First-principles data

pyrite-type MgTe2 [Pa-3] was studied in DD-r2SCANH with spin-orbit coupling, where its minimum direct energy gap less the fundamental gap with the dielectric-dependent hybrid DD-r²SCANH equals 0.00 eV.
Within DD-r2SCANH with spin-orbit coupling, Sr4SnN4 [P-1] is found to have a minimum direct energy gap less the fundamental gap with the dielectric-dependent hybrid DD-r²SCANH of 0.10 eV.
Within DD-r2SCANH with spin-orbit coupling, PdSeS [P2_12_12_1] is found to have a minimum direct energy gap less the fundamental gap with the dielectric-dependent hybrid DD-r²SCANH of 0.72 eV.
Within DD-r2SCANH with spin-orbit coupling, orthorhombic ZnGeN2 [Pna21] is found to have a minimum direct energy gap less the fundamental gap with the dielectric-dependent hybrid DD-r²SCANH of 0.00 eV.
SrMo5O8 [P2_1/c] was studied in DD-r2SCANH with spin-orbit coupling, where its minimum direct energy gap less the fundamental gap with the dielectric-dependent hybrid DD-r²SCANH equals 0.00 eV.
Within DD-r2SCANH with spin-orbit coupling, chalcopyrite MgGeAs2 is found to have a minimum direct energy gap less the fundamental gap with the dielectric-dependent hybrid DD-r²SCANH of 0.00 eV.
CuGaSeS [Cc] was studied in DD-r2SCANH with spin-orbit coupling, where its minimum direct energy gap less the fundamental gap with the dielectric-dependent hybrid DD-r²SCANH equals 0.00 eV.
zinc-blende GeSi [F-43m] was studied in DD-r2SCANH with spin-orbit coupling, where its minimum direct energy gap less the fundamental gap with the dielectric-dependent hybrid DD-r²SCANH equals 1.44 eV.